DFT results

Q: What does r2SCAN+SOC give for ZrV2SiC4 (P3m1)?
A: The theoretical band gap is 0.0 eV.